Within HISS, Mo on Hf's site in monoclinic HfO2 [P21/c] (net spin 1 μB at charge +1 and 2 μB at charge 0) (remark: this method missed its lab check) is found to have an ε(+/0) − Ev of 2.87 eV and an Ec − ε(+/0) of 3.70 eV.
Within DD-RSH-CAM, the fluorine interstitial in ZrO2 [No. 29] (remark: a lower state may be missing; the guest may have taken a host atom's site; this method missed its lab check) is found to have an ε(+/−) − Ev of 2.58 eV and an Ec − ε(+/−) of 3.89 eV.
Within DD-RSH-CAM, the tungsten interstitial in 3C-SiC (remark: a lower state may be missing; spin-orbit coupling matters here, and is left out; less sure for a partly filled d or f shell; this method missed its lab check) is found to have an ε(4+/3+) − Ev of 0.40 eV, an Ec − ε(4+/3+) of 2.04 eV, an ε(3+/2+) − Ev of 0.81 eV, an Ec − ε(3+/2+) of 1.63 eV, an ε(2+/+) − Ev of 1.19 eV and an Ec − ε(2+/+) of 1.25 eV.
The nickel interstitial in ferroelectric LiNbO3 was studied in DD-RSH-CAM (remark: a lower state may be missing; less sure for a partly filled d or f shell; a charge may not be stable; this method missed its lab check), where its ε(4+/3+) − Ev equals 1.52 eV, its Ec − ε(4+/3+) equals 4.78 eV, its ε(3+/2+) − Ev equals 1.63 eV and its Ec − ε(3+/2+) equals 4.66 eV.
The tungsten interstitial in ceria (CeO2) [No. 225] was studied in DD-RSH-CAM (remark: a lower state may be missing; spin-orbit coupling matters here, and is left out; less sure for a partly filled d or f shell; r2SCAN misplaces the host's 4f levels; an unsure finite-size correction; a charge may not be stable; this method missed its lab check), where its ε(6+/5+) − Ev equals 2.12 eV and its Ec − ε(6+/5+) equals 3.01 eV.
Rhodium at the gallium position in beta-Ga2O3 [No. 12] (in its lowest form at each charge) was studied in DD-r²SCAN (remark: not checked against measurements), where its ε(+/0) − Ev equals 2.11 eV, its linear pressure coefficient of ε(+1/0) − E_VBM equals 6 meV/GPa and its d(EC − ET)/dp, +1/0 level equals 39 meV/GPa.
Within r²SCAN with HSE06 band edges, phosphorus at the nitrogen position in 2H-AlN (remark: an unsure finite-size correction; the host's gap may be too narrow) is found to have an ε(3+/+) − Ev of 0.46 eV and an Ec − ε(3+/+) of 5.14 eV.
Cd on Ta's site in B-Ta2O5 [C2/c] was studied in DD-RSH-CAM, where its ε(+/2−) − Ev equals 2.18 eV, its Ec − ε(+/2−) equals 3.48 eV, its ε(2−/3−) − Ev equals 2.48 eV and its Ec − ε(2−/3−) equals 3.17 eV.